First-principles data

α-cristobalite SiO2(101) with 4.9 OCH3 per nm², surface C atom (bonded to 3 H, and to Cl of the adsorbate; 0.5 Å above the adsorbate-free surface's top heavy atom) beside reacted AlCl3 (split into AlCl2 (on O) and CH3Cl (with CH3 from the slab, with no bond to the surface)), coverage 0.61 per nm²; r²SCAN+rVV10 (remark: other products may be lower); r(C-H): 1.09 Å; C–Cl(ads) bond length: 1.79 Å
HfO2 (Pca21), Sr on Hf's site next to Sr on Hf's site, charge -1, spin 1/2, about C1 symmetry, nucleus: Hf with 7 O at 2.02 to 2.29 Å, 3.99 Å from the atom with the most spin; HSE (remark: the electron may be partly the host's own; the isotropic part lacks core polarization); principal component of A(¹⁷⁷Hf) with the smallest absolute value: 21.0 MHz; ¹⁷⁷Hf A-tensor eigenvalue of intermediate magnitude: 21.4 MHz; principal component of A(¹⁷⁷Hf) with the largest absolute value: 39.0 MHz
pristine GaN(10-10), ordered monolayer of the carboxylic acid C8H8O2 (R-COOH → RCOO* + H*, R = benzyl, H* on a surface anion), grafting density 2.43 molecules/nm², 2 per simulation cell; rev-vdW-DF2; average number of bonds to the surface: 2 per molecule; mean bond length between adsorbate O and surface Ga: 2.00 Å
HCOO* on Rh(111) with C5H5 preadsorbed at 1.3 nm⁻², 1.57 nm² surface supercell; optB88-vdW//rev-vdW-DF2 (remark: the same calculation in rev-vdW-DF2 missed its lab check on clean surfaces; the clean surface's cell may differ in width); adsorption energy relative to that on the clean surface (positive = destabilized): -0.14 eV
4H-SiC, phosphorus-on-carbon substitution adjacent to a phosphorus-on-silicon substitution (P_C–P_Si), on a hexagonal C lattice site and a quasi-cubic Si lattice site, total spin moment 1 μB in the +1 charge state and 0 μB in the 0 charge state; HSE06 + one-dimensional multiphonon theory (remark: one charge is never the lowest (negative U); from an extrapolated curve; near or past the s-wave limit, so it only shows fast capture; such values missed their lab check badly, and real capture can be far faster); electron-capture cross section of the +1 charge state at room temperature, direct multiphonon process: 2.2e-13 cm²; electron-capture cross section of the +1 charge state at 150 K, direct multiphonon process: 4.4e-13 cm²; electron-capture cross section of the +1 charge state at 450 K, direct multiphonon process: 1.4e-13 cm²; Cn (300 K, direct multiphonon capture, defect charge q = +1 before capture): 4.3e-06 cm³/s; activation energy of the electron capture cross-section near 300 K, charge state +1: -0.03 eV
amorphous gallium zinc oxide with an atomic Ga:Zn ratio of 1:5, O atom (neighbours Ga at 1.90 Å (which has 4 O), Zn at 1.96 Å (4 O), Zn at 1.98 Å (4 O), Zn at 2.36 Å (5 O)), defect-free, melt-quenched sample 4, broadened by 1 eV, energy scale aligned to the experimental peak of ZnO; r²SCAN with half a core hole (remark: such values missed their lab check; a learned potential made the glass); onset energy of the oxygen K-edge NEXAFS spectrum at the 0.25 Mb level: 532.31 eV; intensity-weighted mean energy of the O K-edge absorption (528–548 eV): 538.73 eV; 1st peak energy in O K-XANES (of 2 peaks): 537.2 eV; E_peak (O K-edge XAS, 2nd of 2 peaks): 542.3 eV
cubic CoAl (Pm-3m), uniaxial tension along [100] superimposed on a constant hydrostatic pressure of 4 GPa, other stress components relaxed, stress and strain relative to the hydrostatic state; RPBE (remark: not checked against measurements; in r2SCAN an instability sets in before the peak); ideal tensile strength (first maximum of the true stress): 44.0 GPa; engineering tensile strain at peak stress: 62.5 %
initially adsorbate-free Ru(10-10) slab with O added at an areal density of 6.5 nm⁻², recoil ejection of O from the surface, single trajectory, topmost O bonded to 3 Ru atoms of the slab and given 6.101 eV of kinetic energy along the outward normal, 0.92 nm² supercell, T = 0 K; r²SCAN molecular dynamics; highest force resisting the escape of O from the surface: 4.69 eV/Å; oxygen height increase Δh at peak force: 0.62 Å; angle between the flight direction and the surface normal as the O comes clear: 52 degrees; lateral kinetic energy of the O atom as it clears the surface: 0.37 eV; lattice kinetic energy as the departing O atom clears the slab: 0.12 eV; max. displacement in the slab as the O gets clear: 0.20 Å
cubic NiAl (Pm-3m), bismuth-on-nickel substitution (Bi_Ni), chemical potentials bounded by the elemental phases or spontaneous vacancy formation, competing compounds not considered; optB86b-vdW on r²SCAN geometries (remark: not checked against measurements; may not be converged with the cell's size); dissolution energy of Bi from bulk Bi (Ni-rich): 5.25 eV; dissolution energy of Bi from bulk Bi (Al-rich): 4.19 eV
reaction Cu(hfac)2* + O* → Cu(hfac)* + CF3C(O)2CHC(CF3)O* on Cu(111), hfac: hexafluoroacetylacetonate; optB88-vdW//rev-vdW-DF2 (remark: this method puts whole depositions too far uphill); reaction energy for separately adsorbed reactants and products: 0.07 eV
α-Al2O3, carbon-on-oxygen substitution adjacent to a germanium-on-aluminum substitution (C_O–Ge_Al), charge +1, spin 1, about C1 symmetry, nucleus: O with 4 Al at 1.86 to 2.04 Å, 2.57 Å from the atom with the most spin; r²SCAN on HSE06 geometries; nuclear quadrupole coupling constant of ¹⁷O: 2.58 MHz; spin-up minus spin-down electron count in the atom's Voronoi cell: 0.077 electrons
the reaction N2H4* → 2 NH2* on Ir(111) precovered with 2.9 CH2CHCH2 per nm², 1.03 nm² cell; harmonic transition-state theory on rev-vdW-DF2 (remark: this method missed its lab check on clean surfaces' barriers; the layer rearranges into a higher form than its reference, and a lower one may exist); log10(k1/s⁻¹), forward step, T = 200 °C: 10.9; log10(k1/s⁻¹), forward step, T = 300 °C: 11.1; log10(k1/s⁻¹), forward step, T = 400 °C: 11.3; common logarithm of the rate constant of the back reaction in s⁻¹ per site, at 300 °C and unit coverages: 0.7
NbOI2-type monolayer NbOFCl oriented with F above and Cl below, concerted switching of the whole cell at fixed lattice vectors, s the path length through all atomic coordinates; r²SCAN+rVV10 (remark: not checked against measurements); ferroelectric displacement of the metal cations along the M–O chain axis at s = 0.05 Å: 0.08 Å; ferroelectric displacement of the metal cations along the M–O chain axis at s = 0.11 Å: 0.04 Å; ferroelectric displacement of the metal cations along the M–O chain axis at s = 0.15 Å: 0.02 Å; ferroelectric displacement of the metal cations along the M–O chain axis at s = 0.18 Å: 0.01 Å; ferroelectric displacement of the metal cations along the M–O chain axis at s = 0.21 Å: 0.00 Å
Al2O3 (amorphous) between the (110) faces of two molybdenum electrodes, Al atom (bonded to 6 O at 1.85 to 2.09 Å; 3.0 Å into the amorphous Al2O3 from the electrode's outer plane) in a stack; r²SCAN ΔSCF (remark: atoms' shifts narrowly missed their lab check; one small model of the interface; the stack has a lower, rebuilt form; the shift's zero is unsure by a few tenths of an eV; the frozen core made Al's shifts 12% off in test molecules); ΔEB(Al 2p) relative to the a-Al2O3 average taken 3–5.5 Å from the metal electrode: -0.26 eV
indium-doped diamond (Fd-3m, 3.12% of C sites substituted, 5.5×10²¹ cm⁻³), periodically repeated neutral dopants, lattice constants fixed at the undoped r2SCAN values, no SOC; LAK on r²SCAN geometries (remark: not checked against measurements; its carriers are neither clearly free nor bound; the valence band edge is ill-defined); doping shift ΔEv of the lowest-energy component of the split VB edge: -1.219 eV; spectral weight carried by the lowest component of the split valence band maximum: 50 %; doping-induced shift of the second-lowest sublevel of the split valence band edge: 1.598 eV; share of the valence-band-edge spectral weight in the second-lowest split level: 39 %
hexagonal Ti3SiC2 (P63/mmc), vacancy-mediated migration of cadmium, replacing silicon, with a silicon-site vacancy as its partner; r²SCAN; QTAIM (Bader) net atomic charge of Cd at the saddle point: -0.89 e; transition-state cadmium magnetic moment: 0 μB; relaxation volume ΔV_rel at the transition state: 9.0 Å^3; closest Cd-Si contact in the saddle-point configuration: 2.53 Å; closest Cd-Ti contact in the saddle-point configuration: 2.56 Å; closest Cd-C contact in the saddle-point configuration: 3.25 Å
amorphous Si3N4 surface with 4.3 NH2 and 4.3 NH groups per nm², Si atom (in a molecule with no bond to the surface; bonded to N and 3 C; one of 2 alike) of intact adsorbed SiMe3(NHSiMe3), surface coverage 0.86 nm⁻²; r²SCAN+rVV10 (remark: one small patch, and a learned potential made the glass; the surface is metastable, as it has a lower form); r(Si-N): 1.74 Å; shortest Si–C bond length: 1.86 Å; maximum Si–C bond length: 1.88 Å; Δz above the uppermost heavy atom of the adsorbate-free surface: 1.5 Å
baddeleyite (ZrO2), yttrium-on-zirconium substitution adjacent to interstitial hydrogen (Y_Zr–H_i), charge -1, spin 1/2, about C1 symmetry, nucleus: Zr with 7 O at 2.08 to 2.26 Å, 3.24 Å from the atom with the most spin; HSE (remark: hardly checked against measurements for such a metal; this charge is never the stable one; much of the isotropic part may be the PAW potential's error; the isotropic part is numerically unsure by about 3 MHz; the orbital term is left out, and may be large; the isotropic part lacks core polarization); A(⁹¹Zr) principal value (smallest in magnitude): 17.7 MHz; ⁹¹Zr hyperfine interaction tensor eigenvalue of second-largest magnitude: 33.9 MHz; A(⁹¹Zr) principal value (largest in magnitude): 38.6 MHz
cubic InP (F-43m), interstitial Li at the P core of the 30° Shockley partial, Burgers vector 1/6⟨112⟩, line along ⟨110⟩, glide plane (111), core structure: glide set, with its core atoms paired along the line, one defect per 16.7 Å of line; r²SCAN (remark: this method missed its lab check in Si; includes the potential of a charged line, which depends on the cell); Eb to the dislocation (Eb > 0 attractive), EF − E_VBM = 0.49 eV: -0.04 eV; Eb to the dislocation (Eb > 0 attractive), EF − E_VBM = 0.99 eV: 0.82 eV
Al2SiO5 on (0001)-oriented GaN, O atom (bonded to 1 Si at 1.67 Å and 2 Al at 1.76 to 1.79 Å; 3.1 Å from the defect's centre; 2.3 Å into the amorphous Al2SiO5 from the interface at the Ga face (0001) of GaN) at a Ga dangling bond (backed by three N) with added Cl (charge 0; 0.1 Å into the GaN from the interface at the Ga face (0001) of GaN) in a stack; HSE06 ΔSCF (remark: atoms' shifts narrowly missed their lab check; one small model of the interface; includes a wider rearrangement of the stack); O 1s core-level shift with respect to the mean binding energy in the interior of a-Al2SiO5 without the defect: 0.60 eV
an antiparallel bilayer of H-WTe2 on PtS2 with its upper layer shifted 5/6 of the cell's long diagonal from AbC CbC stacking, sites lettered from the bottom, anions in capitals, strained to a common lattice, AbC AcA is at 1/3; r²SCAN+rVV10 (remark: not checked against measurements); energy relative to AbC AcA stacking: 70.93 meV per unit cell; perpendicular distance between facing atomic planes of neighbouring layers: 3.676 Å; dipole potential step (upper vacuum relative to lower vacuum): 187.2 mV
trigonal W2C (P-31m), osmium-on-carbon substitution (Os_C), energetically preferred site among the inequivalent ones; RPBE on r²SCAN geometries (remark: not checked against measurements); heat of solution of osmium (references: bulk Os, diamond-phase carbon): 4.99 eV
interstitial C near the interface of amorphous HfO2 on amorphous InGaZn4O7, 1.1 Å into the amorphous InGaZn4O7 from interface 2, bonded to 3 O at charge +4, bonded to 1 In + 2 O at charge 0; HISS (remark: one site in one model; a metastable level in HSE06; the glass itself may hold the carrier; includes a wider rearrangement of the stack; the defect moves or rebonds away from this site; not converged with the cell's size; the same calculation in HSE06 missed its lab check); E(+1/0) − EV, with EV of amorphous InGaZn4O7: 2.75 eV
the reaction H2* + Cl* → HCl* + H* on Al/Cu-terminated θ-CuAl2(101); rev-vdW-DF2 (remark: not checked against measurements); reaction energy for separately adsorbed reactants and products: 1.09 eV
tetragonal ordered Ga0.5Al0.5Sb (P-4m2), zinc-on-gallium substitution (Zn_Ga), alloy with ordered site occupancies; r²SCAN+rVV10 with HSE06 band edges + a hydrogenic model with r²SCAN's band mass (remark: spin-orbit coupling matters here, and is left out; this method missed its lab check); trap level Et − Ev (0/-1): 0.02 eV; trap depth Ec − Et (0/-1): 1.07 eV
oxidation by aqueous H2O2 plus HCl of the Si-Si back bond of SiF2-Si on an edge of an H-capped Si10 cluster ((100) model), microsolvated by 3 additional waters, 1 M etchant with its components preassociated, oxidation via a stepwise route; r²SCAN-D4/SMD//B3LYP-D4 (remark: this method missed its lab check; the change with temperature is unreliable); log10(k_Eyring/s⁻¹) per bond at 80 °C with 1 mol/L pre-associated etchant: 3.1
SiH2CH3 adsorbed on a Co/Si-terminated CoSi(100) slab already carrying 0.6 iPr-dad per nm², 1.56 nm² cell, iPr-dad: 1,4-diisopropyl-1,4-diazabutadiene; r²SCAN+rVV10//rev-vdW-DF2 (remark: the same calculation in rev-vdW-DF2 missed its lab check on clean surfaces; the energy of spin polarization is rev-vdW-DF2's; the slab's lower magnetic state isn't used); ΔE_form with CH4, SiH4 and H2 gases as the energy reference: -1.40 eV
hydroxylated (001) surface of anatase TiO2 with 4.7 terminal OH groups per nm², C atom (bonded to 3 H and Ga; one of 3 alike) of intact adsorbed GaMe3, surface coverage 0.78 nm⁻²; r²SCAN ΔSCF on r²SCAN+rVV10 geometries (remark: its lab check passed, but had no case like this; the real surface's full reconstruction is left out); C 1s BE (vs. E_vac of the adsorbate-free surface, one-point calibration to experiment): 288.52 eV
amorphous oxide with a metal composition of In:Ga:Zn = 3:1:1, O atom (neighbours In at 2.14 Å (which has 6 O), In at 2.20 Å (6 O), In at 2.20 Å (5 O), In at 2.24 Å (6 O)), defect-free, melt-quenched sample 6, broadened by 1 eV, energy scale aligned to the experimental peak of ZnO; LAK with a full core hole on r²SCAN geometries (remark: such values missed their lab check; a learned potential made the glass); onset energy of the oxygen K-edge NEXAFS spectrum at the 0.25 Mb level: 531.85 eV; intensity-weighted mean energy of the O K-edge absorption (528–548 eV): 537.91 eV; 1st peak energy in O K-XANES (of 3 peaks): 533.6 eV; E_peak (O K-edge XAS, 2nd of 3 peaks): 536.3 eV; energy of the 3rd of 3 absorption maxima at the oxygen K edge: 538.6 eV
the gas-phase oxidative addition Mo(C6H6)(CO)2 + Si2H6 → Mo(C6H6)(SiH3)2(CO)2; PW6B95-D3(BJ)//ωB97X-D3(BJ) (remark: the same calculation in ωB97M-V missed its lab check on transition metals' reaction enthalpies; the path may end in a higher isomer of the product); ΔrH(298 K): -171.5 kJ/mol
the aqueous cleavage of the Zr-O bond of Zr(OSiH3)2(OH)-OSiH3 (a cluster model of a silicate of Zr) by HF with H3O⁺, 3 further explicit waters, etchant at 1 mol/L, its parts already together, a path on which the metal first binds the new group; ωB97M-V/SMD//B3LYP-D4 (remark: this method missed its lab check; includes the metal's uptake of water; the metal may hold too few waters; forms with a further bridge, which can be much lower, were left out); ΔG‡ for Zr-O bond cleavage via TS3 measured from the separated reactants at 25 °C: -66.1 kJ/mol; Gibbs free energy of the product complex relative to the separated reactants at 25 °C: -76.7 kJ/mol
clean Si(001)-2×1, with its top two layers of Ge, band of the rock of AsH2 bonded to Ge (one mode per cell) at the reacting site after the step AsH3(g) → AsH2* + H* (at the two atoms of one dimer (bare Ge and bare Ge)), 2.4 nm² supercell; rev-vdW-DF2 (remark: the product may have lower forms); vibrational frequency in the harmonic approximation: 589 cm⁻¹